Simulation summary

t-Hf₀.₅Zr₀.₅O₂ (101) slab in vacuum (P42/nmc, 5 cation layers), indexed on a 3.6 × 3.6 × 5.2 Å cell, Hf and Zr in alternate planes, with 4 × (O replaced by NH) on each face per 45 Å² cell | r²SCAN+rVV10 (remark: not checked against measurements; the bare film is only metastable) | formation energy per NH replacing one O of the pristine slab, using NH₃ and producing H₂O (negative if favorable) 1.066 eV
t-ZrO₂ (001) slab in vacuum (P42/nmc, 6 cation layers), indexed on a 3.6 × 3.6 × 5.2 Å cell, with 1 HCl taken up on each face per 26 Å² cell | r²SCAN+rVV10 (remark: not checked against measurements; the film left that phase as it relaxed, and what it became depends on the search; the bare film is only metastable) | adsorption energy per HCl relative to the bare film (negative if favorable) -1.814 eV
freestanding HfO₂ membrane with (010) faces and 6 cation layers, derived from the polar oIII polymorph (Pca2_1), polar axis c, with 2 HF taken up on each face per 26 Å² cell | HSE06 on r²SCAN+rVV10 geometries (remark: not checked against measurements; the bare film is only metastable) | adsorption energy per HF relative to the bare film (negative if favorable) -2.278 eV